Q: What does PBEsol+DMFT give for MgTaRh2 [#225]?
A: The maximum long-time d-shell magnetic moment in the paramagnetic phase is 0.080 μB, the highest instantaneous on-site magnetic moment of the d electrons is 1.170 μB and the m*/m_band is 1.077.

Task: estimate the PBEsol+DMFT result for Hf2CrMn [#225] (ε_[111] = -1%, uniaxial).
Answer: maximum long-time d-shell magnetic moment in the paramagnetic phase 1.831 μB, highest instantaneous on-site magnetic moment of the d electrons 2.559 μB and m*/m_band 2.620

Task: estimate the PBEsol+DMFT result for CrFBr2 [#71] (at the lattice parameters of CrFCl2).
Answer: maximum long-time d-shell magnetic moment in the paramagnetic phase 3.036 μB and highest instantaneous on-site magnetic moment of the d electrons 3.191 μB

Q: What does PBEsol+DMFT give for Ta5Mo [#65] (at 16 GPa)?
A: The maximum long-time d-shell magnetic moment in the paramagnetic phase is 0.089 μB, the highest instantaneous on-site magnetic moment of the d electrons is 1.711 μB and the m*/m_band is 1.012.